According to GGA-PBEsol, the (11-20) surface of GaAlNAs in P3m1 (5.3 Å film) has a ⟨dNN⟩ of 2.016 Å, a slab thickness between the outermost nuclei of 4.540 Å and a shortest interatomic distance of 1.829 Å.